{"compound": "Pt6 Rh2 Ru1", "space_group": "C2/m, #12", "method": "r²SCAN-L", "density of electronic states g(E) within roughly 0.2 eV on either side of the Fermi level [states/eV per atom]": 1.695}
{"compound": "YCo2Ge2", "space_group": "I4/mmm", "system": "(100) surface, 3.9 Å film", "method": "HSE06", "density of electronic states g(E) within roughly 0.2 eV on either side of the Fermi level [states/eV per atom]": 0.548}
{"compound": "Ru", "space_group": "R-3m", "system": "(0001) surface, 4.3 Å film", "method": "HSE06", "density of electronic states g(E) within roughly 0.2 eV on either side of the Fermi level [states/eV per atom]": 0.820}
{"compound": "Ag3 Pt1", "system": "(010) slab, parent-cubic {110} orientation, thickness of about 8 Å, with replacement of the outermost silver by cadmium", "method": "LDA", "density of electronic states g(E) within roughly 0.2 eV on either side of the Fermi level [states/eV per atom]": 0.423}